DFT results

crystal & case & functional & remark & O 1s binding energy shift without final-state effects, relative to the O average in the defect-free film [eV] & initial-state O 1s core-level binding energy shift relative to the same atom in the defect-free structure [eV] \\
\hline
amorphous In-Ga oxide (In:Ga = 1:2) & O atom (bonded to 1 In and 2 Ga; 2.95 Å from the defect) (the lower in shift of 2 such) at an O vacancy holding one H (charge +1; as H on metal; the missing O was bonded to 2 In and 1 Ga; nearest metals Ga at 1.9 Å, In at 2.7 Å, Ga at 3.0 Å, Ga at 3.2 Å and In at 3.2 Å) & r2SCAN & not checked against measurements; a learned potential made the glass; without the cell's charged background, about 0.2 eV higher per unit of positive charge; with the core hole its sign may differ & 0.28 & 0.09 \\
amorphous In-Ga oxide (In:Ga = 1:5) & O atom (bonded to 3 Ga; 3.04 Å from the defect) at an O vacancy (charge +2; the missing O was bonded to 4 Ga; nearest metals Ga at 2.1 Å, Ga at 2.3 Å, Ga at 2.4 Å, Ga at 2.7 Å and Ga at 3.1 Å) & r2SCAN & not checked against measurements; a learned potential made the glass; includes a lasting rearrangement of the glass; without the cell's charged background, about 0.2 eV higher per unit of positive charge; with the core hole its sign may differ & -0.13 & -0.29 \\
amorphous indium-gallium oxide (3:1 In:Ga) & O atom (bonded to 3 In; 3.09 Å from the defect) at an O vacancy holding two H (charge +2; as one H on metal and a hydroxyl; the missing O was bonded to 4 In; nearest metals In at 2.2 Å, In at 2.2 Å, In at 2.2 Å, In at 2.7 Å and In at 3.8 Å) & r2SCAN & not checked against measurements; a learned potential made the glass; without the cell's charged background, about 0.2 eV higher per unit of positive charge; with the core hole its sign may differ & -0.08 & 0.02 \\